compound  space group  case  functional  remark  result
the reaction IrHCl2* → IrCl2* + H* on Ir(111)  -  -  harmonic transition-state theory on optB88-vdW//rev-vdW-DF2  the same calculation in rev-vdW-DF2 missed its lab check on barriers  log10 of the forward rate constant in s⁻¹ (200 °C) 9.5; log10 of the forward rate constant in s⁻¹ (300 °C) 10.1; log10 of the forward rate constant in s⁻¹ (400 °C) 10.6
scission of the bond between Al and N(CH3)2 in Al(N(CH3)2)2(acac)* giving Al(N(CH3)2)(acac)* + N(CH3)2* on the Al/Co-terminated CoAl(110) slab  -  acac: acetylacetonate  r2SCAN+rVV10//rev-vdW-DF2  the same calculation in rev-vdW-DF2 missed its lab check; the program warned about an electronic state; the slab's lower magnetic state isn't used  activation barrier from the adsorbed reactant 1.13 eV; energy of the transition state relative to the gas-phase reactant -1.86 eV
bare InAs(110)  -  reaction HfCl4 → HfCl3* + Cl* (dissociative adsorption), 1.57 nm² cell  rev-vdW-DF2//r2SCAN+rVV10  not checked against measurements  adsorption energy before reaction (negative if bound) -0.96 eV; reaction energy (from the separated reactants to the product) -0.55 eV
conversion of H2O2 and SiH2(OH)(GeH3) to H2O and SiH2(OH)(OGeH3) in an aqueous medium  -  non-ionized species at 1 mol·L⁻¹ in pure water, solvent not modeled explicitly  ωB97M-V/SMD//B3LYP-D4  checked against only a few measurements  Gibbs energy of reaction at 25 °C -461.5 kJ/mol; electronic energy of reaction -477.4 kJ/mol
Ca5Hg3  I4/mcm  r2SCAN structure  r2SCAN + Boltzmann transport with a constant relaxation time  this method missed its lab check on Hall coefficients for a constant mean free path  ordinary weak-field Hall coefficient at 295 K (negative if electron-like) (field along a) -0.303 ×10⁻¹⁰ m³/C; ordinary weak-field Hall coefficient at 295 K (negative if electron-like) (field along c) -4.13 ×10⁻¹⁰ m³/C; ordinary weak-field Hall coefficient at 295 K (negative if electron-like) (averaged over directions) -1.58 ×10⁻¹⁰ m³/C
dissociative ionization of gaseous RuOCl into RuCl + O⁺ + 2 e⁻ by electron impact  -  -  B2GP-PLYP-D3(BJ)//ωB97X-D3(BJ)  not checked against measurements; a ground state's spin is unsure  thermochemical threshold energy at 0 K 18.52 eV
unpassivated clean AlN(11-20) surface  -  reaction Be (adatom) + Al (top layer) → Be (top layer) + Al (adatom) (an adatom's exchange into the top layer), 1.07 nm² supercell  transition-state theory on r2SCAN+rVV10  not checked against measurements  log10 of the rate constant of crossing the barrier in s⁻¹ (1100 °C) 8.7; log10 of the rate constant of crossing the barrier in s⁻¹ (1350 °C) 9.3; log10 of the rate constant of crossing the barrier in s⁻¹ (1600 °C) 9.8
the gas-phase dissociative ionization e⁻ + GeH(NH2) → GeH + NH2⁺ + 2 e⁻  -  -  PBE0-D3(BJ)//ωB97X-D3(BJ)  not checked against measurements  thermochemical threshold energy at 0 K 14.78 eV
amorphous form of Ga2O3  -  O atom (neighbours Ga at 1.92 Å (which has 5 O), Ga at 1.96 Å (3 O), Ga at 2.03 Å (5 O), Ga at 2.10 Å (5 O); 3.53 Å from the defect) at an O vacancy (charge 0; the missing O was bonded to 3 Ga; nearest metals Ga at 1.2 Å, Ga at 1.9 Å, Ga at 2.5 Å, Ga at 3.3 Å and Ga at 3.4 Å)  LAK ΔSCF on r2SCAN geometries  not checked against measurements; a learned potential made the glass; includes a lasting rearrangement of the glass  core-level O 1s binding-energy shift (relative to its element's mean in the defect-free film) -0.04 eV
gas-phase dissociative ionization e⁻ + TiCpMe2 → TiCpMe + CH3⁺ + 2 e⁻  -  -  PBE0-D3(BJ)//ωB97X-D3(BJ)  not checked against measurements  thermochemical threshold energy at 0 K 12.42 eV
an isolated pair of neutral Rh and Pb atoms  -  lowest electronic state found, relative to the separate atoms  scalar-relativistic ωB97M-V  not checked against measurements; lacks spin-orbit coupling, which matters here  interaction energy (1.1 Å apart) 199.4 eV; interaction energy (1.2 Å apart) 130.2 eV; interaction energy (1.3 Å apart) 85.28 eV; interaction energy (1.4 Å apart) 55.05 eV; interaction energy (1.5 Å apart) 34.81 eV; interaction energy (1.6 Å apart) 21.31 eV
the reaction CH3NH2* → CH2NH2* + H* on Si-terminated MnP-type RhSi(011) (axes b < a < c)  -  -  rev-vdW-DF2  -  C-H distance in the transition state (breaking bond) 1.62 Å; magnitude of the transition state's imaginary frequency (rigid slab) 909 cm-1; net Bader charge on the adsorbate in the transition state -0.17 e; zero-point correction to the forward barrier -0.18 eV
polar dissociation of an isolated Ge(GeH3)Cl3 molecule to GeCl3⁻ and GeH3⁺ by electron impact  -  -  r2SCAN-D4//ωB97X-D3(BJ)  not checked against measurements  thermochemical threshold energy at 0 K 7.14 eV
L12 Pd3Ti  -  DFT-r2SCAN optimised crystal structure  LAK  -  product ρλ of resistivity and mean free path (constant mean free path) 29.7 ×10⁻¹⁶ Ω m²
intermediate of the gas-phase ligand exchange Ir(C2H4)2Cp + AlH3 → IrH(C2H4)2 + AlH2Cp  -  singlet state, old and new bonds both present  ωB97X-D3(BJ)  -  Al-C distance (bond that the reaction forms) 1.98 Å; Al-C Mayer bond order (bond that the reaction forms) 1.19
Nb  Im-3m, #229  copper on a lattice site (CuNb)  PBEsol + defect scattering theory  -  residual resistivity in the dilute limit 3.57 μΩ cm per at.%